First-principles data

Task: estimate the r²SCAN-D4//ωB97X-D3(BJ) result for gaseous InCl2(OSiMe3) (name: dichloro(trimethylsiloxo)indium) (remark: not checked against measurements).
Answer: IP_vert 9.60 eV, adiabatic ionisation energy 8.87 eV, electron affinity at the fixed neutral geometry 0.95 eV, adiabatic electron affinity EA_ad 2.36 eV and vertical detachment energy of the anion 3.48 eV

Q: What does RPBE ΔSCF on r²SCAN+rVV10 geometries give for a Sn atom (bonded to 2 Cl) of gaseous tin dichloride (SnCl2) (isolated molecule)?
A: The core-level Sn 3d5/2 binding-energy shift (relative to Sn bonded to 4 C in gaseous SnMe4) is 2.84 eV.

Task: estimate the r2SCAN result for a Ga atom (bonded to 5 O; 2.77 Å from the defect) at interstitial H (charge -1; as H on metal; nearest metals In at 1.8 Å, In at 1.9 Å, Ga at 2.8 Å, Ga at 3.0 Å and Ga at 3.7 Å) in amorphous In-Ga-O with In:Ga = 3:1 (remark: not checked against measurements; a learned potential made the glass; usually not the lowest form at this charge; without the cell's charged background, about 0.2 eV higher per unit of positive charge; with the core hole its sign may differ).
Answer: initial-state ΔBE(Ga 1s) vs. the Ga mean in the defect-free film -0.10 eV and ΔEB(Ga 1s, initial state) with respect to the same site in the defect-free cell -0.07 eV

Q: What does harmonic transition-state theory on RPBE//rev-vdW-DF2 give for the reaction Ru(dmbd)(CO)3* + O* → Ru(CH3C(CH)C(CH2)CH3)(CO)3* + OH* on Ru(0001) precovered with 7.5 O per nm² (1.59 nm² cell, dmbd: 2,3-dimethylbutadiene) (remark: an adsorbed state may be short-lived; may be too fast, as any rise to the separated fragments isn't counted)?
A: The 200 °C forward rate constant per site at unit coverages, log10(k/s⁻¹) is 2.8, the 300 °C forward rate constant per site at unit coverages, log10(k/s⁻¹) is 4.7 and the 400 °C forward rate constant per site at unit coverages, log10(k/s⁻¹) is 6.1.